r²SCAN on HSE06 geometries predicts that a Si substitutional on Al in 2H-aluminum nitride (charge 0, spin 1/2, about Cs symmetry, nucleus: Al with 4 N at 1.87 to 1.90 Å, 3.13 Å from the atom with the most spin, mean of 2 alike) (remark: this charge is never the stable one) has a ²⁷Al quadrupolar coupling constant of -2.32 MHz and a site spin magnetisation (Voronoi-cell integration) of 0.013 electrons.

PBEsol on HSE06 geometries gives a Mg substitutional on Al in α-alumina (space group R-3c) (charge +1, spin 1, about C1 symmetry, nucleus: Al with 6 O at 1.83 to 1.99 Å, 6.31 Å from the atom with the most spin) a ²⁷Al quadrupolar coupling constant of -2.93 MHz and a site spin magnetisation (Voronoi-cell integration) of -0.004 electrons.